Within RPBE on rescaled r²SCAN geometries, a free-standing (110) slab, 1.79 nm thick, of W in Im-3m, #229 (8 monolayers) (remark: not checked against measurements) is found to have an energy per atom relative to the bulk crystal at 0 K of 0.350 eV atom⁻¹ and a (E − E$_{bulk}$)/A at 0 K (A the nominal surface area) of 3.10 J m-2.
Within r²SCAN+rVV10, a free-standing HfO$_{2}$ slab (parent phase: polar orthorhombic Pca21, orientation: (001), cation layers: 6) (c as the polar axis, 1×2 supercell of area 52 Å², positive and negative faces capped with 2 OH⁻ and 2 H⁺ respectively, 1 Hf replaced by Ce in the cation layer nearest the negative face) (remark: not checked against measurements; sensitive to the arrangement of H) is found to have a doping-induced change in the vacuum level difference (positive polar surface minus negative polar surface) of -0.54 eV.
the reaction Ir(EtCp)(chd)* + O* → Ir(cyclo[CH2CHCHCHCHCH])(EtCp)* + OH* on Ir(111) (chd: 1,3-cyclohexadiene) was studied in r²SCAN+rVV10//rev-vdW-DF2 (remark: the same calculation in rev-vdW-DF2 missed its lab check), where its E$_{act}$ vs. separately adsorbed reactants equals 1.52 eV.
A substitutional Os impurity at the Si site in β-Si$_{3}$N$_{4}$ in P6$_{3}$/m, #176 (total magnetic moment 2 μB for q = +2 and 1 μB for q = +1) was studied in DD-r²SCAN (remark: the spin is unsure), where its (2+/+) double donor level above the valence band equals 0.64 eV and its (2+/+) double donor level below the conduction band equals 6.31 eV.
Within optB88-vdW//rev-vdW-DF2, an adlayer of atomic H on Si-terminated Mo3Si(110) (1.35 nm² cell) (remark: not checked against measurements; the surface itself rearranges; at best metastable in rev-vdW-DF2) is found to have an average formation energy per adsorbate with respect to H$_{2}$ gas, 23.6 adsorbates/nm² of -0.04 eV.
NF$_{3}$/α-cristobalite SiO$_{2}$(101) with 4.9 Si–CH$_{3}$ nm⁻² (coverage 0.61 per nm², reacted: split into CH3NF2 (with CH3 from the surface, unbound) and F (on Si), 1 F-N bond opened) was studied in rev-vdW-DF2//r²SCAN+rVV10 (remark: not checked against measurements; other products may be lower), where its reactive adsorption energy relative to the gas-phase molecule (negative = exothermic) equals -3.28 eV.
As at an interstitial site in 3R-MoS$_{2}$ was studied in r²SCAN+rVV10 (remark: this charge state isn't settled), where its Bader charge of the As atom in charge state +1 equals 0.70 e.
The reaction HCl(g) → Cl(surface) + 1/2 H2(g) on Pt(111) surface carrying 7.5 adsorbed chlorine atoms per nm², with no termination before adsorption (lateral cell area of 0.80 nm²) was studied in rev-vdW-DF2//r²SCAN+rVV10 (remark: r2SCAN+rVV10 missed its lab check; r2SCAN+rVV10's magnetism here may be an artefact), where its integral reaction energy at this coverage, averaged from zero coverage equals -0.42 eV.
Within HSE06 on r²SCAN geometries, an O atom (bonded to 3 In and 1 Zn; 3.49 Å from the defect) at interstitial H (charge +1; as a hydroxyl; nearest metals Zn at 2.4 Å, In at 2.4 Å, In at 2.7 Å, In at 2.8 Å and In at 3.0 Å) in a-In–Ga–Zn–O with cation ratio In:Ga:Zn = 4:2:3 (remark: such values missed their lab check; a learned potential made the glass) is found to have a nuclear quadrupole coupling constant C_Q of ¹⁷O of 3.39 MHz.
Within BEEF-vdW on rev-vdW-DF2 geometries, an ordered monolayer of the carboxylic acid C3H6O2 (R-COOH → RCOO* + ½ H2, R = ethyl) on bare Cu(111) surface (molecules packed at 5.21 per nm², 2 to a cell) (remark: not checked against measurements) is found to have a SAM formation energy per molecule vs the unfunctionalized surface and gas-phase precursor (negative if exothermic) of -0.41 eV and a work function of the surface without the monolayer of 4.99 eV.
An O atom (bonded to 3 In and 1 Ga at 1.88 to 2.58 Å) in a-In–Ga–Zn–O with cation ratio In:Ga:Zn = 4:1:1 (sample 3, generated by quenching, no defect introduced) was studied in r²SCAN with semicore states (remark: such values missed their lab check; a learned potential made the glass), where its nuclear quadrupole coupling constant C_Q of ¹⁷O equals -3.59 MHz.
the RuHCl(CO)$_{3}$* + H* → RuCl(CO)$_{3}$* + H$_{2}$* step on the (0001) surface of Ru was studied in harmonic transition-state theory on r²SCAN+rVV10//rev-vdW-DF2 (remark: the same calculation in rev-vdW-DF2 missed its lab check on barriers; a ligand is bound by another atom than usual; only an estimate, as no saddle converged), where its common logarithm of the rate constant of the forward reaction in s⁻¹ per site, at 200 °C and unit coverages equals 4.9, its common logarithm of the rate constant of the forward reaction in s⁻¹ per site, at 300 °C and unit coverages equals 6.7 and its common logarithm of the rate constant of the forward reaction in s⁻¹ per site, at 400 °C and unit coverages equals 8.1.